Simulation summary

HNMe2 adsorbed on bare MgO(100), 0.71 intact molecules per nm² by ωB97M-V//r²SCAN+rVV10 => E_ad (negative values indicate attraction to the surface) -0.86 eV